DFT results

A vacancy–zinc defect pair (Va_N–Zn_Al) in aluminum nitride (AlN) (charge +1, spin 1/2, about Cs symmetry, nucleus: Al with 4 N at 1.87 to 1.92 Å, 2.99 Å from the atom with the most spin, mean of 2 alike) was studied in hybrid DFT (HSE06) (remark: the sign means little, as η is near 1), where its aluminum-27 nuclear quadrupole coupling eQV_zz/h equals -3.17 MHz and its quadrupole asymmetry parameter equals 0.91.
Within r2SCAN on HSE06 geometries, a lanthanum–carbon defect pair (La_Al–C_O) in α-alumina [R-3c, rhombohedral] (charge -1, spin 1/2, about C1 symmetry, nucleus: Al with 5 O at 1.84 to 2.07 Å and 1 C at 1.91 Å, 1.91 Å from the atom with the most spin) is found to have an aluminum-27 nuclear quadrupole coupling eQV_zz/h of -14.0 MHz and a spin density integrated over the atom's Voronoi cell of 0.007 electrons.